rev-vdW-DF2//r²SCAN+rVV10 gives the reaction Mo(C6H6)* + H2 → MoH(C6H6·H)* on amorphous WO3 with 4.1 OH per nm² (a model of tungsten's native oxide), carrying the product of Mo(C6H6)2 → Mo(C6H6)* + C6H6 (in-plane cell area 1.46 nm²) (remark: not checked against measurements; one patch of a glass that a learned potential made; the path runs on past a lower product; the precursor's own reaction is doubtful; the reference surface relaxed to a lower form; the surface rearranged as it relaxed) a reaction energy from the separated reactants to the adsorbed products of 0.86 eV.